Crystal; System; Method; Remark; Thermochemical threshold energy at 0 K [eV]
gas-phase ion-pair formation e⁻ + GeH3(OSiMe3) → GeH3⁻ + OSiMe3⁺ (rearranged) + e⁻; -; ωB97M-V//ωB97X-D3(BJ); not checked against measurements; 8.70
gas-phase dissociative electron attachment e⁻ + FeCp(NH2) → FeCp⁻ + NH2; -; PBE0-D3(BJ)//ωB97X-D3(BJ); not checked against measurements; 2.89
reaction MoCl2(CO)2(g) + e⁻ → MoCl2(CO)⁻(g) + CO(g); -; PBE0-D3(BJ)//ωB97X-D3(BJ); not checked against measurements; -0.53
gas-phase dissociative ionization e⁻ + BCl2(OSiMe3) → BCl2⁺ + OSiMe3 + 2 e⁻; -; B2GP-PLYP-D3(BJ)//ωB97X-D3(BJ); not checked against measurements; 13.83
gas-phase ion-pair formation e⁻ + TiF4(SMe2) → TiF3(SMe2)⁺ + F⁻ + e⁻; -; B2GP-PLYP-D3(BJ)//ωB97X-D3(BJ); not checked against measurements; 8.98
the gas-phase dissociative electron attachment e⁻ + O2CH → CO2 + H⁻; parent molecule: the neutral radical of the formato ligand; B2GP-PLYP-D3(BJ)//ωB97X-D3(BJ); not checked against measurements; -1.28
the gas-phase ion-pair formation e⁻ + ZrBr4 → ZrBr3⁺ + Br⁻ + e⁻; -; r²SCAN-D4//ωB97X-D3(BJ); not checked against measurements; 8.54
gas-phase dissociative ionization e⁻ + Ru(dmbd)(CO)2 → Ru(dmbd)(CO)⁺ + CO + 2 e⁻; dmbd: 2,3-dimethylbutadiene; PBE0-D3(BJ)//ωB97X-D3(BJ); not checked against measurements; 8.70
gas-phase dissociative ionization e⁻ + ZnMe2(SMe2) → ZnMe2⁺ + Me2S + 2 e⁻; -; r²SCAN-D4//ωB97X-D3(BJ); not checked against measurements; 9.01
the gas-phase dissociative ionization e⁻ + LaCl2I → LaCl2 + I⁺ + 2 e⁻; -; r²SCAN-D4//ωB97X-D3(BJ); "not checked against measurements; includes a large, rough spin-orbit shift"; 14.20
the gas-phase dissociative electron attachment e⁻ + TeMe(SiH3) → Te(SiH3) + CH3⁻; -; r²SCAN-D4//ωB97X-D3(BJ); not checked against measurements; 2.14
the gas-phase dissociative ionization e⁻ + SiHClBr2 → SiHClBr + Br⁺ + 2 e⁻; -; ωB97M-V//ωB97X-D3(BJ); not checked against measurements; 15.62